Calculated properties

Task: estimate the HSE03 result for a (010) slab of Y₆Sb₅Se (C2/m, No. 12) (6.4 Å film).
Answer: work function φ 3.9 eV

Task: estimate the rev-vdW-DF2 result for an arsenic substitutional on germanium in PdGeSe₄ (P1̄, No. 2) (1 in 6).
Answer: N(E) within ~0.4 eV of EF 0.401 states/eV per atom

Q: What does r2SCAN+SOC give for a (110) slab of Sc₂RuBi (P4/mmm, No. 123) (6.9 Å film) (remark: doubtful)?
A: The N(E) within ~0.2 eV of EF is 0.737 states/eV per atom.

Q: What does HSE give for a (100) thin film of Ti₂Pt₂In (about 7 Å thick (on the ordered crystal's own axes), with Cu for the outermost Pt)?
A: The magnetic moment per atom is 0.2 Bohr magnetons per atom.

Q: What does r2SCAN+rVV10 give for CaPdAuGa₂ (P4/nmm, No. 129)?
A: The calculated band-gap energy is 0.0 eV.

Task: estimate the HSE result for a (100) slab of RuIr₂Co (I4/mmm, No. 139) (5.6 Å film) (remark: doubtful: it includes the strain energy of another functional's geometry).
Answer: surface energy γ 2.8 J/m2

Q: What does GGA-PBEsol give for clinopyroxene CaFeGe₂O₆?
A: The ΔEf is -1.9 eV/atom.

Q: What does GGA-PBEsol give for a neutral P vacancy in Na3MgHP2O8 (P-1) (45-atom cell)?
A: The net spin magnetisation per cell is 1 Bohr magnetons and the maximum local spin moment is 0.622 Bohr magnetons.

Task: estimate the r2SCAN+SOC result for a (311) slab of L12 Pt₃Ag (Pm3̄m, No. 221) (5.9 Å film).
Answer: work function φ 5.1 eV

Q: What does r2SCAN+rVV10 give for a cobalt substitutional on nickel in MoNi₂Cu (P4/mmm, No. 123) (1 in 16)?
A: The N(E) within ~0.4 eV of EF is 0.778 states/eV per atom.

Task: estimate the PET-MAD-S 1.6 (machine-learned potential) result for a (101̄0) slab of ScRuSi (P6̄2m, No. 189) (11.9 Å film).
Answer: surface energy γ 2.3 J/m2

Q: What does LDA give for Sn₅As₄P (I4/mmm, No. 139) (remark: doubtful)?
A: The N(E) within ~0.2 eV of EF is 0.413 states/eV per atom.

Q: What does HSE give for MgCu₄Zn₃ (P4/mmm, No. 123)?
A: The N(E) within ~0.4 eV of EF is 0.219 states/eV per atom.

Q: What does HSEsol give for a (101) slab of silver aluminum selenide (P4₂/m, No. 84) (12.9 Å film)?
A: The ionization potential (IP) is 6.6 eV.

Task: estimate the HISS result for gallium diiodide (C2/m, No. 12).
Answer: calculated maximum gap around the Fermi energy 2.192 eV and calculated HOMO-LUMO gap 2.192 eV

Q: What does optB88-vdW give for a (112̄0) slab of MgLa₂SnO₆ (R3̄, No. 148) (8.5 Å film) (remark: doubtful: it includes the strain energy of another functional's geometry)?
A: The surface energy γ is 1.4 J/m2.